DFT results

C10H14O4Ni (space group P-1) by rVV10 (remark: doubtful) -> electron effective mass 6.74 m_0
Sr5Ga5Si (space group P-6m2) by r²SCAN -> DOS near EF (about ±0.4 eV) 0.324 states/eV per atom
Y2ZrO3 (space group P-3m1) by MACE-MPA-0 (machine-learned potential) -> bulk modulus B 152 GPa
Pt5PdCo6 (space group Immm), (001) in-plane biaxial strain of +0.8% by GGA-PBEsol -> DOS near EF (about ±0.4 eV) 1.175 states/eV per atom, spin polarisation in the vicinity of the Fermi level -58.11 %, maximum spin magnetic moment on a single atom 1.891 μB, average in-plane stress (tensile positive) 2.469 GPa
Ga7N2P2As3 (space group Cm) by HSE -> E_form -0.31 eV atom⁻¹
CoPtNi (space group P3m1), (11-20) in-plane biaxial strain of -1.5% by r²SCAN -> DOS near EF (about ±0.2 eV) 0.969 states/eV per atom, mean Fermi velocity ⟨vF⟩ 3.759 10⁵ m/s, spin polarisation in the vicinity of the Fermi level -69.01 %, maximum spin magnetic moment on a single atom 1.987 μB
La2SbSe (space group Fd-3m) by optB88-vdW -> DOS near EF (about ±0.4 eV) 0.462 states/eV per atom
Hf2ZrPd4Ge2Si2 (space group Immm) by GGA-PBEsol -> E_form -0.89 eV atom⁻¹
In4NAs3 (space group P3m1), +2% uniaxial deformation along [0001] by r²SCAN -> DOS near EF (about ±0.2 eV) 0.088 states/eV per atom, E(ε) − E(0) 3.388 meV per atom, σ_uniaxial (tensile > 0) 2.169 GPa
TaPt2Se3Te3 (space group Cm) by rVV10 -> mean atomic volume 25.9 A^3/atom
Ba2MnSO6 (space group P4/mmm) by r²SCAN (remark: not the ground state) -> mean atomic volume 12.5 A^3/atom
CoPt3 (space group P4/nmm) by GGA-PBEsol -> E_form -0.01 eV atom⁻¹
SiGeS4 (space group I-4), -2% biaxial strain in the (100) plane by DFT-LDA -> directionally averaged hole effective mass (harmonic mean) 1.085 m_0
Rb2FeSe2O6 (space group R-3m), with the lattice vectors of K2FeSe2O6 by GGA-PBEsol -> net magnetic moment μ 0.36 Bohr magnetons per atom
CV2 (space group P-3m1) by r²SCAN -> DOS near EF (about ±0.2 eV) 0.418 states/eV per atom, mean Fermi velocity ⟨vF⟩ 2.375 10⁵ m/s, isotropic shear modulus μ (Hill approximation) 116.6 GPa, E_Hill 300.7 GPa, second-order elastic constant C11 466.8 GPa, second-order elastic constant C12 146.9 GPa
Pt5InGe (space group P4/mmm) by r²SCAN -> bulk modulus B 211 GPa